Computed values

[DFT-r2SCAN] Ba2SrRhO6 (C2/m): ⟨μ_spin(Rh)⟩ including induced moments = 2.9 μB
[DFT-r2SCAN] AgPdAs2O7 (C2): ⟨μ_spin(Pd)⟩ including induced moments = 1 μB
[DFT-r2SCAN] K3Na2RhF9 (C2/m): ⟨μ_spin(Rh)⟩ including induced moments = 1 μB
[DFT-r2SCAN] PrFe2Ge2 (I4/mmm): ⟨μ_spin(Fe)⟩ including induced moments = 2.68 μB
[r2SCAN+U] SrWF5 (C2/c): ⟨μ_spin(W)⟩ including induced moments = 3 μB
[DFT-r2SCAN] LiRh (P-6m2): ⟨μ_spin(Rh)⟩ including induced moments = 0.35 μB
[r2SCAN+U] KMnCl3 (Pnma): ⟨μ_spin(Mn)⟩ including induced moments = 5 μB
[DFT-r2SCAN] SrOsF6 (P-1) (remark: Some of its fitted couplings may be false, so none of these values can be relied on): ⟨μ_spin(Os)⟩ including induced moments = 2 μB
[DFT-r2SCAN] BiCu2O4 (I4_1/a) (remark: With all its spins parallel, the crystal lies 47 meV per spin above this order in r2SCAN, which is far more than in the model. So its spins don't follow the model, and none of these values can be relied on): ⟨μ_spin(Cu)⟩ including induced moments = 0.91 μB
[r2SCAN+U] RbEuIrH6 (F-43m): ⟨μ_spin(Eu)⟩ including induced moments = 7 μB
[r2SCAN+U] NaLa2WO6 (P2_1/c): ⟨μ_spin(W)⟩ including induced moments = 1 μB
[DFT-r2SCAN] Hf3CoN (Cmcm): ⟨μ_spin(Co)⟩ including induced moments = 0.71 μB
[r2SCAN+U] EuMnSbF (P4/nmm): ⟨μ_spin(Eu)⟩ including induced moments = 7 μB, ⟨μ_spin(Mn)⟩ including induced moments = 4.73 μB
[r2SCAN+U+rVV10] CuMn3Br8 (C2/m): ⟨μ_spin(Cu)⟩ including induced moments = 1 μB
[r2SCAN+U] Li4CoF7 (Imm2): ⟨μ_spin(Co)⟩ including induced moments = 4 μB
[DFT-r2SCAN] Ag2Mg2AsO6 (C2/m): ⟨μ_spin(Ag)⟩ including induced moments = 0.38 μB
[DFT-r2SCAN] CaSnRuO6 (P-31c): ⟨μ_spin(Ru)⟩ including induced moments = 1.98 μB
[DFT-r2SCAN] Zr3Ti2Al4 (C2/m): ⟨μ_spin(Ti)⟩ including induced moments = 0.97 μB
[DFT-r2SCAN] La2NiRh4P3 (P-4m2): ⟨μ_spin(Ni)⟩ including induced moments = 0.69 μB
[DFT-r2SCAN] CsIrV2O8 (P-3): ⟨μ_spin(Ir)⟩ including induced moments = 1.98 μB
[DFT-r2SCAN] SrNbF6 (C2): ⟨μ_spin(Nb)⟩ including induced moments = 1 μB
[DFT-r2SCAN] SrMgRu2O8 (P-3m1): ⟨μ_spin(Ru)⟩ including induced moments = 2 μB
[DFT-r2SCAN] Gd2MgPtO6 (P21/c): ⟨μ_spin(Gd)⟩ including induced moments = 7 μB
[DFT-r2SCAN] K3AgCd2F9 (P-3m1): ⟨μ_spin(Ag)⟩ including induced moments = 1 μB